Simulation summary

We ran PET-OMat-S (machine-learned potential) on MgZrN2 in R-3m (-1% biaxial strain in the (0001) plane) and found that its volume is 11.4 Å³ per atom.